Calculated properties

Si, Li$_{i}$-Au$_{Si}$ pair, charge state 0, S = 1, approximately C_3v symmetry by HSE (remark: the ground state is unsure) => net spin magnetization summed over all Au sites 0.35 electrons, net spin magnetization summed over all Li sites 0.03 electrons, net spin magnetization summed over all Si sites 1.62 electrons